When I on Te's site in alpha-As2Te3 (space group C2/m) (on the 4i site with 3 As neighbours at a mean 2.82 Å) is calculated with DD-RSH-CAM, the nearest-neighbor I-As distance (charge state +1) is 2.69 Å, the displacement of I from the lattice site in charge state +1 is 0.08 Å, the nearest-neighbor I-As distance (charge state -1) is 3.05 Å and the displacement of I from the lattice site in charge state -1 is 0.08 Å.